DFT results

Crystal; Space group; Functional; Result
lead hexafluorozirconate (PbZrF6); Fm-3m; DFT (r2SCAN); average electron effective mass 1.50 m₀
LaMg2Si2; I4/mmm; DFT (r2SCAN); "plasma energy 4.66 eV; rms band velocity at the Fermi level 6.46 ×10⁵ m/s; interconnect figure of merit ρλ 15.4 ×10⁻¹⁶ Ω m²; minimum plasma frequency 3.23 eV; ħω_p (max) 6.65 eV; best-axis ρλ 7.98 ×10⁻¹⁶ Ω m²"
C14H16N2O6S2; P21/c; r2SCAN+rVV10; "N-site Vzz -5.22 ×10²¹ V/m²; quadrupole asymmetry parameter for nitrogen 0.42; magnitude of the N quadrupole coupling constant 2.58 MHz; highest nuclear quadrupole resonance frequency of nitrogen 2.20 MHz; S-site Vzz -20.0 ×10²¹ V/m²; quadrupole asymmetry parameter for sulfur 0.37"
Ti5TaN6; C2/m; DFT (r2SCAN); "unscreened Drude plasma frequency ħω_p 7.89 eV; smallest eigenvalue of the unscreened plasma frequency tensor 7.73 eV; ħω of the lowest plasmon 16.30 eV; localised surface plasmon Q factor (−ε1/ε2) for 633 nm light 4.5; opaque-surface solar absorptance α_sol 18 %; T_vis of a 10 nm film 63 %"
GdVB4; Pbam; DFT (r2SCAN); calculated band-gap energy 0.0 eV
SrIn2P2; P63/mmc; r2SCAN+rVV10; "hole effective mass mh* in the (001) plane 0.61 m₀; hole effective mass along the c axis 0.082 m₀"
Hf6CoPt2; Amm2; DFT (r2SCAN); density of states at the Fermi energy 0.86 per eV per atom
PaO2I; Cmcm; r2SCAN+rVV10; "average Bader volume of Pa 16.7 Å^3; average Bader volume of O 15.2 Å^3; average Bader volume of I 47.2 Å^3"
HfNb2Ga4; I4/mmm; DFT (r2SCAN); mean atomic volume 17 Å³ per atom
In3Ga4Sn2; P-1; DFT (r2SCAN); "perceptual lightness L* 92; a* value 0.00; b* coordinate in CIELAB colour space -1; chroma C* 1"
Li4Ba3P4; Immm; DFT (r2SCAN); mean atomic volume 23 Å³ per atom
ScMg3; P63/mmc; DFT (r2SCAN); mean atomic volume 23 Å³ per atom